Calculated properties

Q: What does LDA give for NiAs-type MoN?
A: The DOS within ~0.2 eV of EF is 0.469 states/eV per atom and the mean Fermi velocity ⟨vF⟩ is 6.914 10⁵ m/s.

Q: What does vdW-DF-cx give for tetragonal Zn2Au (space group No. 139) (+0.75% uniaxial strain along [110])?
A: The DOS within ~0.2 eV of EF is 0.236 states/eV per atom and the mean Fermi velocity ⟨vF⟩ is 12.05 10⁵ m/s.

Q: What does PBE give for tetragonal FeCo2CSn (space group No. 123)?
A: The DOS within ~0.2 eV of EF is 0.681 states/eV per atom, the spin polarization near the Fermi level is 5.32 % and the maximum local spin moment is 1.305 Bohr magnetons.

Task: estimate the SCAN result for orthorhombic NiCoHfY (space group No. 26) (+0.8% uniaxial strain along [100]).
Answer: DOS within ~0.2 eV of EF 0.723 states/eV per atom

Task: estimate the PBEsol result for trigonal PdTe2 (space group No. 164) (at 8 GPa).
Answer: DOS within ~0.2 eV of EF 0.434 states/eV per atom and mean Fermi velocity ⟨vF⟩ 7.516 10⁵ m/s

Q: What does PBE give for rhombohedral FeAgO2 (space group No. 166)?
A: The DOS within ~0.2 eV of EF is 0.849 states/eV per atom, the mean Fermi velocity ⟨vF⟩ is 1.154 10⁵ m/s, the spin polarization near the Fermi level is -91.00 % and the maximum local spin moment is 0.959 Bohr magnetons.

Q: What does PBE give for a sheet of SnZr2TeS2Se3?
A: The DOS within ~0.2 eV of EF is 0.212 states/eV per atom.

Q: What does PBE give for trigonal Ga2NP (space group No. 156)?
A: The DOS within ~0.2 eV of EF is 0.080 states/eV per atom.

Q: What does PBE give for monoclinic SnPdAg2 (space group No. 6) (+2% biaxial strain in the (001) plane)?
A: The DOS within ~0.2 eV of EF is 0.400 states/eV per atom, the strain energy is 5.372 meV per atom and the average in-plane stress (σxx + σyy)/2 (tensile > 0) is 2.370 GPa.

Task: estimate the PBE result for trigonal Zr2NbN3 (space group No. 164).
Answer: DOS within ~0.2 eV of EF 0.367 states/eV per atom

Q: What does r2SCAN give for orthorhombic BiSb3Se2Te4 (space group No. 44) (at 1.5 GPa)?
A: The DOS within ~0.2 eV of EF is 0.560 states/eV per atom.

Q: What does r2SCAN give for PtGe (space group P213) (remark: doubtful)?
A: The DOS within ~0.2 eV of EF is 0.318 states/eV per atom.